Crystal	Case	Method	Remark	Result
a-Ni52B40P8	-	DFT (r2SCAN)	a learned potential made the glass	resistivity ρ at 300 K (Kubo-Greenwood) 191 μΩ cm
amorphous 60Ta2O5-24TiO2-16BaO (mol%)	-	r2SCAN+rVV10	a learned potential made the glass	high-frequency relative permittivity (ε∞) 4.31; static dielectric constant ε0 21.7
a-Ge20Si9S71	-	r2SCAN+D3	a learned potential made the glass	formation energy per atom (ΔEf) -0.327 eV per atom
amorphous Hf54Y38Al8 oxynitride with 19% N	-	r2SCAN+rVV10	a learned potential made the glass	density 7.438 g/cc; Young's modulus 129.639 GPa; mean coordination of the cations 5.970; avg. bond length 2.178 angstrom; formation energy per atom (E_form) -3.317 eV per atom
amorphous ZrSiO4	Sb on Si's site, mean over sites	hybrid DFT (HSE06)	this method failed its lab check; a learned potential made the glass	(0/+1) charge transition level above the VBM 3.25 eV; (0/+1) charge transition level below the CBM 2.32 eV; (-1/0) charge transition level above the VBM 2.18 eV; (-1/0) charge transition level below the CBM 3.39 eV; (-1/+1) charge transition level above the VBM 2.71 eV; (-1/+1) charge transition level below the CBM 2.85 eV
a-Si0.66Y0.34O0.596N0.823	-	r2SCAN+rVV10	a learned potential made the glass	density 3.791 g/cc; Young's modulus 141.748 GPa; mean coordination of the cations 4.738; avg. bond length 1.995 angstrom; formation energy per atom (E_form) -2.149 eV per atom
amorphous Al54Hf32Ta14 oxide	-	r2SCAN+rVV10	a learned potential made the glass; this method failed its lab check; its conductivities tend to be low	harmonic (Allen-Feldman) thermal conductivity at 600 K 1.08 W/m·K
a-B8C86H6 (mass density 3.199 g cm⁻³)	-	r2SCAN+rVV10	a learned potential made the glass; the glass is under strong stress	cell pressure 21.7 GPa